First-principles data

- trigonal BiGaTeO6 [P-31c]: r2SCAN with the gap of HSE06, with independent particles Im(ñ) of the film at 365 nm 0.00, real part of the film's complex refractive index at 365 nm 2.29
- tetragonal Sc4O5 [I4/m]: DFT (r2SCAN) lowest principal value of ρe-ph at 300 K from r2SCAN with any correction for spin-orbit interaction 21.37 micro-ohm cm
- orthorhombic LaGeH [Pnma]: DFT (r2SCAN) V/N 18.4 Å³ per atom
- spinel cadmium indate [Fd-3m]: HSE06 with spin-orbit coupling where it matters, at 300 K HSE06 electron DOS mass 0.23 m_0
- Pb4Hf3TiO12 [Pm], (031) surface: DFT (r2SCAN) surface energy σ 1.02 J/m²
- rhombohedral Bi2SnSe4 [R-3m]: hybrid DFT (HSE06) calculated direct gap Eg^dir 0.61 eV
- Nb2Co3Ga2 [R3m]: DFT (PBEsol) shear modulus μ 60 GPa, E 163 GPa
- cubic Y3VO6 [Ia-3]: r2SCAN+U calculated direct gap Eg^dir 1.57 eV